Simulation summary

Ba2InS5Sb (Cmc21, #36); r²SCAN + SOC; undoped conductivity over relaxation time (a, 900 K): 0.0025 ×10¹⁸ per Ω m s; undoped conductivity over relaxation time (b, 900 K): 0.00016 ×10¹⁸ per Ω m s; undoped conductivity over relaxation time (c, 900 K): 0.00062 ×10¹⁸ per Ω m s
Ag2GeHgS2Te2 (C2, #5); r²SCAN + SOC (remark: The undoped crystal's own electrons and holes change the coefficient by 10 μV/K or more up to 10¹⁹ per cm³ at 600 K and up to 10²⁰ at 900 K, and the second set's often at heavier doping and lower temperature too. Those values, of which some even have their sign reversed, hang on the gap, and on giving electrons and holes the same relaxation time. r2SCAN usually makes a gap too narrow. HSE06 gives these bands a gap of 0.75 eV); undoped conductivity over relaxation time (third, 300 K): 0.0013 ×10¹⁸ per Ω m s; undoped conductivity over relaxation time (third, 600 K): 0.11 ×10¹⁸ per Ω m s; undoped conductivity over relaxation time (third, 900 K): 0.67 ×10¹⁸ per Ω m s
As2CaMgSr (Cmc21, #36); HSE06 + SOC; undoped conductivity over relaxation time (900 K): 0.00042 ×10¹⁸ per Ω m s
AgInTe2 (P-4m2, #115); HSE06 + SOC; undoped conductivity over relaxation time (300 K): 0.00011 ×10¹⁸ per Ω m s; undoped conductivity over relaxation time (600 K): 0.027 ×10¹⁸ per Ω m s; undoped conductivity over relaxation time (900 K): 0.22 ×10¹⁸ per Ω m s
LiSbYb (Pnma, #62); r²SCAN + SOC (remark: The undoped crystal's own electrons and holes change the coefficient by 10 μV/K or more up to 10²¹ per cm³ at 300 K, up to 10²¹ at 600 K and up to 10²¹ at 900 K, and the second set's often at heavier doping and lower temperature too. Those values, of which some even have their sign reversed, hang on the overlap, and on giving electrons and holes the same relaxation time. r2SCAN can close a real gap; The holes are so heavy that they may hop rather than move in bands, which the calculation assumes); undoped conductivity over relaxation time (a, 300 K): 19 ×10¹⁸ per Ω m s; undoped conductivity over relaxation time (a, 600 K): 36 ×10¹⁸ per Ω m s; undoped conductivity over relaxation time (a, 900 K): 51 ×10¹⁸ per Ω m s; undoped conductivity over relaxation time (b, 300 K): 44 ×10¹⁸ per Ω m s; undoped conductivity over relaxation time (b, 600 K): 94 ×10¹⁸ per Ω m s; undoped conductivity over relaxation time (b, 900 K): 130 ×10¹⁸ per Ω m s
α-MgNa2Pb; r²SCAN + SOC (remark: The undoped crystal's own electrons and holes change the coefficient by 10 μV/K or more up to 10²⁰ per cm³ at 300 K, up to 10²⁰ at 600 K and up to 10²⁰ at 900 K, and the second set's often at heavier doping and lower temperature too. Those values, of which some even have their sign reversed, hang on the overlap, and on giving electrons and holes the same relaxation time. r2SCAN can close a real gap. HSE06 gives these bands no gap); undoped conductivity over relaxation time (a, 300 K): 25 ×10¹⁸ per Ω m s; undoped conductivity over relaxation time (a, 600 K): 26 ×10¹⁸ per Ω m s; undoped conductivity over relaxation time (a, 900 K): 28 ×10¹⁸ per Ω m s; undoped conductivity over relaxation time (c, 300 K): 5.9 ×10¹⁸ per Ω m s; undoped conductivity over relaxation time (c, 600 K): 7.0 ×10¹⁸ per Ω m s; undoped conductivity over relaxation time (c, 900 K): 9.3 ×10¹⁸ per Ω m s
MgP2Sr2 (Cmc21, #36); r²SCAN + SOC; undoped conductivity over relaxation time (900 K): 0.00024 ×10¹⁸ per Ω m s
Cu2HgGeSe3S (Cm); r²SCAN + SOC (remark: The undoped crystal's own electrons and holes change the coefficient by 10 μV/K or more up to 10¹⁹ per cm³ at 300 K, up to 10²⁰ at 600 K and up to 10²⁰ at 900 K, and the second set's often at heavier doping and lower temperature too. Those values, of which some even have their sign reversed, hang on the gap, and on giving electrons and holes the same relaxation time. r2SCAN usually makes a gap too narrow. HSE06 gives these bands a gap of 0.58 eV); undoped conductivity over relaxation time (300 K): 0.42 ×10¹⁸ per Ω m s; undoped conductivity over relaxation time (600 K): 1.5 ×10¹⁸ per Ω m s; undoped conductivity over relaxation time (900 K): 3.3 ×10¹⁸ per Ω m s